First-principles data

## CuNiLa2Ge2 (P-6m2), Zr_{La} defect, 1 in 8
DFT-r2SCAN results
substitution energy: 0.90 eV

## Al3Ni2CoZr3, (10-10) slab, about 12 Å thick (on the ordered crystal's own axes)
optB88-vdW results
density of states within about 0.2 eV of the Fermi level: 0.816 states/eV per atom

## TiTa3C4 (R-3m)
r2SCAN+SOC results
density of states within about 0.2 eV of the Fermi level: 0.289 states/eV per atom

## InPt2Ti2, (100) slab, about 7 Å thick (on the ordered crystal's own axes)
HSEsol results
density of states within about 0.2 eV of the Fermi level: 0.583 states/eV per atom

## Ga2AlAsS3 (Cm)
LC-ωPBE results
computed band gap: 7.14 eV

## Rb2Sb2Al2O7 (P-3m1), (10-10) face, 14.8 Å film
DFT-r2SCAN results
ionization potential: 4.10 eV

## AlInBSb3 (Cm)
DFT-PBEsol results
energy of formation: 0.18 eV per atom

## Pd5NiC2 (C2)
DFT-r2SCAN results
density of states within about 0.4 eV of the Fermi level: 0.413 states/eV per atom
energy of mixing from Ni3C and Pd3C in the R-3c structure: 27.53 meV/atom

## CoRhZr2 (Cmcm)
MACE-MPA-0 (machine-learned potential) results
energy of formation: -0.51 eV per atom

## rock salt lead(II) selenide (Fm-3m)
DFT-HSE06 results
computed widest gap near the Fermi level: 0.830 eV
computed gap between filled and empty levels: 0.830 eV
experiment: band gap = 0.26 eV (halite, 298 K)

## AlGaCo2 (Fm-3m), (110) face, 6.0 Å film
DFT-r2SCAN results
remark: doubtful: the cells may be in different spin or electronic states, so their differences needn't come from the stated change
work function: 4.87 eV

## ZnNi2Co (I4/mmm)
DFT-PBEsol results
longitudinal speed of sound in a polycrystal: 5.805 km/s
transverse speed of sound in a polycrystal: 3.010 km/s
elastic Debye temperature: 452.2 K

## MgO (Ibam), As substituting for O (site 2 of 3), 1 in 24
DFT (LDA) results
net spin moment of the cell: 1 μB
largest spin moment on one atom: 0.272 μB

## Zr3AlC (Cmcm), Na substituting for Zr (15-fold site), 1 in 18
HSE12s results
density of states within about 0.4 eV of the Fermi level: 0.497 states/eV per atom

## Ti2Mg4SiGeN8 (Pm)
AM05 results
mean electron mass: 1.13 electron masses

## PbAgNa2Cl6 (R3), V_{Cl}× defect (site 1 of 2), 30-atom cell, from the pure elements
DFT-r2SCAN results
defect formation energy: 0.94 eV

## HgK2GeSe4 (I-42m), S_{Se} defect, 1 in 16
DFT-r2SCAN results
computed widest gap near the Fermi level: 1.858 eV
computed gap between filled and empty levels: 1.858 eV

## GeBi4Te7 (P-3m1), Se_{Te} defect (site 3 of 4), 1 in 21
rVV10 results
substitution energy: -0.16 eV

## Al3Pt (Pnma), (010) face, 11.5 Å film
DFT-HSE06 results
remark: doubtful: it includes the strain energy of another functional's geometry
surface energy: 1.56 J/m²

## WZr3N6 (Cmc2_1), Nb_{W} defect, 1 in 4
DFT (LDA) results
remark: doubtful: it includes the strain energy of another functional's geometry
substitution energy: 0.42 eV

## Al2Ga2N3P (R3m)
BEEF-vdW results
density of states within about 0.4 eV of the Fermi level: 0.083 states/eV per atom

## MgHgTe2 (Pmn21), (100) surface, 4.6 Å film
DFT-HSE06 results
computed smallest direct gap: 2.678 eV

## MoTaTe4 (Pmn2_1), ultrathin sheet, 2 layers
rVV10 results
work function: 4.97 eV

## Hf5C4N, (100) film, about 11 Å thick ({310} on the underlying cubic axes), with O for the outermost C
DFT-PBEsol results
work function: 2.27 eV